r2SCAN run on Au1 Nb1 Ni4 (space group No. 216) finished: shortest Ni–Ni distance = 2.36 Å, Nb–Ni nearest-neighbor distance = 2.77 Å, Ni–Au nearest-neighbor distance = 2.77 Å
r2SCAN run on Cu1 O5 Os1 Sr1 (space group No. 15) finished: Os–O nearest-neighbor distance = 1.87 Å, Cu–O nearest-neighbor distance = 1.90 Å, Sr–O nearest-neighbor distance = 2.50 Å
r2SCAN run on Cu2AlGeS4 (space group I-42m) finished: Al–S nearest-neighbor distance = 2.26 Å, Cu–S nearest-neighbor distance = 2.29 Å, Ge–S nearest-neighbor distance = 2.45 Å
r2SCAN run on O8 Pr1 Se2 Tl1 (space group No. 148) finished: Se–O nearest-neighbor distance = 1.62 Å, Pr–O nearest-neighbor distance = 2.40 Å, Tl–O nearest-neighbor distance = 3.15 Å
r²SCAN+rVV10 run on In1 O1 Rb1 Se1 (space group No. 26) finished: In–O nearest-neighbor distance = 2.04 Å, In–Se nearest-neighbor distance = 2.61 Å, Rb–O nearest-neighbor distance = 2.81 Å
r²SCAN+U run on Ag1 Cl6 Co1 Mn1 (space group No. 163) finished: Co–Cl nearest-neighbor distance = 2.45 Å, Mn–Cl nearest-neighbor distance = 2.45 Å, Ag–Cl nearest-neighbor distance = 2.67 Å
r2SCAN run on B2 Ir1 Ru1 (space group No. 187) finished: Ru–B nearest-neighbor distance = 2.18 Å, Ir–B nearest-neighbor distance = 2.20 Å
r2SCAN run on Ga1 H6 Na3 (space group No. 36) finished: Ga–H nearest-neighbor distance = 1.58 Å, Na–H nearest-neighbor distance = 2.14 Å
r2SCAN run on HfW2Fe9 (space group R-3m) finished: shortest Fe–Fe distance = 2.38 Å, W–Fe nearest-neighbor distance = 2.74 Å, Hf–Fe nearest-neighbor distance = 2.78 Å
r2SCAN run on O7 Sc2 Zr2 (space group No. 12) finished: Zr–O nearest-neighbor distance = 1.91 Å, Sc–O nearest-neighbor distance = 2.04 Å
r2SCAN run on YCo2Al (space group Pmma) finished: shortest Co–Co distance = 2.43 Å, Co–Al nearest-neighbor distance = 2.56 Å, Y–Co nearest-neighbor distance = 2.82 Å
r²SCAN+rVV10 run on I6 Pu2 Y1 (space group No. 12) finished: Y–I nearest-neighbor distance = 3.04 Å, Pu–I nearest-neighbor distance = 3.16 Å
r2SCAN run on Ir1 Pt1 Zr2 (space group No. 38) finished: Zr–Ir nearest-neighbor distance = 2.70 Å, Zr–Pt nearest-neighbor distance = 2.77 Å
r2SCAN run on Ag1 Cu1 Pd4 (space group No. 123) finished: Pd–Cu nearest-neighbor distance = 2.61 Å, shortest Ag–Ag distance = 2.77 Å, shortest Pd–Pd distance = 2.77 Å
r2SCAN run on Cu1 Na1 O4 Pb1 (space group No. 74) finished: Cu–O nearest-neighbor distance = 1.87 Å, Pb–O nearest-neighbor distance = 2.12 Å, Na–O nearest-neighbor distance = 2.17 Å
r2SCAN run on Ag5 Pt1 (space group No. 65) finished: shortest Ag–Ag distance = 2.85 Å, Pt–Ag nearest-neighbor distance = 2.86 Å